Simulation summary

An F atom (bonded to B, and to Ga of the surface) of intact adsorbed BF3 on clean GaN(10-10) (surface concentration Γ = 1.01 nm⁻²) was studied in r²SCAN+rVV10 (remark: partly dissociated, with a bond stretched by over 18%), where its F–B bond length equals 1.56 Å, its bond length between adsorbate F and surface Ga equals 1.97 Å and its z coordinate relative to the highest non-hydrogen atom of the slab without adsorbate equals 1.5 Å.